First-principles data

[r2SCAN] (011) La6Ir3Ga surface (#38): surface energy σ = 0.8 J/m^2
[r2SCAN+rVV10] (10-11) LiSnBr3 surface (#161): surface energy σ = 0.2 J/m^2
[r2SCAN+rVV10] (20-21) 312 MAX phase Ti3GeC2 surface: surface energy σ = 2.4 J/m^2
[r2SCAN] (101) Ba4Cu2Sc2O9 surface (#69) (remark: may be polar): surface energy σ = 1.0 J/m^2
[r2SCAN+rVV10] (102) MgBeSe2 surface (#122): surface energy σ = 0.6 J/m^2
[r2SCAN] KTaO3 (Pnma), (021) surface: surface energy σ = 0.1 J/m^2
[r2SCAN] (110) Sr2La2O5 surface (#64) (remark: may be polar): surface energy σ = 1.2 J/m^2
[r2SCAN+rVV10] (100) Ba3AlSb3 surface (#64): surface energy σ = 0.4 J/m^2
[r2SCAN] (170) TaMoB surface (#63): surface energy σ = 3.5 J/m^2
[r2SCAN] (011) Y2IrO6 surface (#14): surface energy σ = 0.8 J/m^2
[r2SCAN+rVV10] (100) CsCl-type OsAl surface: surface energy σ = 3.2 J/m^2
[r2SCAN] CdBe2Se3 (Fdd2), (010) surface: surface energy σ = 0.4 J/m^2
[r2SCAN] (20-1) WGeAs surface (#12): surface energy σ = 1.3 J/m^2
[r2SCAN] (001) AgCu2PSe4 surface (#121): surface energy σ = 0.3 J/m^2
[r2SCAN+rVV10] (100) Zr4BN3 surface (#221): surface energy σ = 1.8 J/m^2
[r2SCAN+rVV10] (110) Nd3Au3Sb4 surface (#220), alternate slab termination (remark: may be polar): surface energy σ = 1.2 J/m^2
[r2SCAN+rVV10] Sc5Te8 (C2/m), (11-1) surface: surface energy σ = 0.5 J/m^2
[r2SCAN] potassium hexaboride (KB6) (#221), (211) face: surface energy σ = 1.6 J/m^2
[r2SCAN] AcSn5 (Immm), (001) surface: surface energy σ = 0.6 J/m^2
[r2SCAN] Ti2MnOs (Fm-3m), (111) surface: surface energy σ = 2.3 J/m^2
[r2SCAN] (110) kesterite Ag2ZnSiSe4 surface: surface energy σ = 0.5 J/m^2
[r2SCAN] Ba5Sb2O2 (Pnma), (100) surface: surface energy σ = 0.5 J/m^2
[r2SCAN] CuGaTeS (I212121), (102) surface: surface energy σ = 0.4 J/m^2
[r2SCAN+rVV10] (10-10) LiAl5 surface (#191) (remark: perhaps lowered by a distortion): surface energy σ = 0.8 J/m^2